Computed values

Task: estimate the PET-OMat-S+D3(BJ) (machine-learned potential) result for YTaBr7Cl (P1) (+1.2% biaxial strain in the (100) plane).
Answer: energy relative to the unstrained cell 0.591 meV/atom and mean in-plane stress, positive in tension 0.229 GPa

Q: What does revPBE+D3(BJ) give for Cu3In2GaSe6 (No. 115) (+1% biaxial strain parallel to (001))?
A: The energy relative to the unstrained cell is 0.355 meV/atom and the mean in-plane stress, positive in tension is 0.597 GPa.

Task: estimate the PBE result for copper thiogallate (No. 156) (-4.5% biaxial (0001) strain at constant perpendicular cell length) (remark: doubtful).
Answer: energy relative to the unstrained cell 44.59 meV/atom

Task: estimate the HSE06@PBE result for B-Ta2O5 (C2/c).
Answer: computed band gap 5.01 eV
As measured, Ta2O5 (phase not stated) has a band gap of 3.9 eV.

Q: What does PBE give for cadmium metasilicate (No. 12) (remark: doubtful)?
A: The hole mass (harmonic mean over directions) is 1.387 m_e.

Task: estimate the r2SCAN result for WGeSn (No. 12).
Answer: mean distance from the Sn site to its 10 nearest neighbours 2.913 Å

Q: What does PET-MAD-S 1.6+D3(BJ) (machine-learned potential) give for ordered Mg0.25Cd0.25Zn0.5Te (No. 6)?
A: The lowest optical phonon at the zone centre (negative if imaginary) is 37.68 cm⁻¹.

Q: What does PBE+D3 give for ordered SnS1.5Se0.5 (No. 156) (+1.5% [11-20]/[1-100] shear strain)?
A: The computed band gap is 0.47 eV.